Compound, Space group, System, Theory, Remark, Result, lab value
cubic carbon diselenide, Pa-3, at 1 GPa, HSE06+D3, -, density 3.245 g/cm³; mean distance to the nearest neighbour 1.686 Å; shortest distance from C to another atom 1.686 Å, -
tetragonal PbSn2Mg2Te5, I4mm, -, DFT-r2SCAN, -, density 6.103 g/cm³; mean distance to the nearest neighbour 3.006 Å; lattice constant a 4.458 Å; lattice constant c 30.97 Å; mean distance from the Mg site to its 6 nearest neighbours 3.080 Å, -
Bi3AsS2Te4, R3m, -, r2SCAN+D3(BJ), -, density 7.113 g/cm³; mean distance to the nearest neighbour 2.925 Å; lattice constant a 4.165 Å; lattice constant c 59.51 Å; mean distance from the As site to its 3 nearest neighbours 2.636 Å, -
tetragonal TaAg2Cu, P4/mmm, -, DFT-r2SCAN, -, density 12.05 g/cm³; mean distance to the nearest neighbour 2.724 Å; lattice constant a 2.801 Å; lattice constant c 8.083 Å; mean distance from the Ag site to its 12 nearest neighbours 2.822 Å, -
tetragonal chlorine, I4/m, -, HSE06+D3, doubtful: two programs disagree under rev-vdW-DF2, density 1.623 g/cm³; mean distance to the nearest neighbour 1.971 Å; mean distance from the Cl site to its first shell of neighbours 1.971 Å, "Cl2 (orthorhombic, Cmce): density = 2030 kg/m³, or 2.03 g/cm³"
monoclinic CoNiCu3, Cm, -, DFT-PBEsol, -, density 9.355 g/cm³; mean distance to the nearest neighbour 2.446 Å; lattice constant a 10.60 Å; lattice constant b 3.519 Å; lattice constant c 10.27 Å; β of the conventional cell 121.0 °, -
tetragonal Ta2Pd, I4/mcm, -, DFT-r2SCAN, -, density 14.95 g/cm³; mean distance to the nearest neighbour 2.672 Å; lattice constant a 6.397 Å; lattice constant c 5.085 Å; mean distance from the Pd site to its 10 nearest neighbours 2.698 Å, -
cubic Bi2Ge2O7, Fd-3m, "ε_[001] = +1.2%, uniaxial", DFT-HSE06, -, density 8.567 g/cm³; mean distance to the nearest neighbour 2.005 Å; shortest distance from O to its first shell of neighbours 1.926 Å; longest distance from O to its first shell of neighbours 2.199 Å; mean transverse strain -0.353 %, -